Task: estimate the WC result for the (11-20) facet of AlSiCN [P3m1] (film thickness 9.3 Å) (remark: doubtful: it includes the strain energy of another functional's geometry).
Answer: surface energy 2.61 J/m2

Q: What does AM05 give for the (100) facet of La2Sc2BiSb [I4mm] (film thickness 4.5 Å)?
A: The surface energy is 1.10 J/m2.

Task: estimate the r2SCAN+SOC result for the (10-10) facet of Zr3Pt2AuAl3 [P-62m] (film thickness 11.8 Å).
Answer: surface energy 2.10 J/m2

Task: estimate the hybrid DFT (HSE06) result for the (100) surface of Ba3MgGe2 [Ibam] (11.5 Å film) (remark: doubtful: it includes the strain energy of another functional's geometry).
Answer: surface energy 0.66 J/m2

Task: estimate the PET-OMat-S (machine-learned potential) result for the (110) facet of SrAuBi [F-43m] (film thickness 7.5 Å).
Answer: surface energy 0.47 J/m2

Q: What does DFT (r2SCAN) give for the (110) facet of TiNbCN [I41md] (film thickness 6.1 Å)?
A: The surface energy is 3.13 J/m2.

Q: What does DFT-PBEsol give for the (101) facet of MnPt4Ni5 [P4/m] (film thickness 9.2 Å)?
A: The surface energy is 2.56 J/m2.

Task: estimate the PET-OMat-S (machine-learned potential) result for the (100) surface of Mg2Ag2In [P4/mbm] (3.8 Å film).
Answer: surface energy 0.74 J/m2

Task: estimate the DFT-PBEsol result for the (010) surface of Cd5STe4 [Cm] (4.5 Å film).
Answer: surface energy 0.24 J/m2

Q: What does hybrid DFT (HSE06) give for the (100) surface of Pb3SnSe4 [I4/mmm] (15.2 Å film) (remark: doubtful: it includes the strain energy of another functional's geometry)?
A: The surface energy is 0.18 J/m2.

Q: What does hybrid DFT (HSE06) give for the (110) facet of L21 ZrNi2Ga (film thickness 10.7 Å) (remark: doubtful: it includes the strain energy of another functional's geometry)?
A: The surface energy is 1.65 J/m2.

Task: estimate the r2SCAN+D3(BJ)-ATM result for the (100) facet of Pt5Cu4 [I4/mmm] (film thickness 8.1 Å).
Answer: surface energy 2.11 J/m2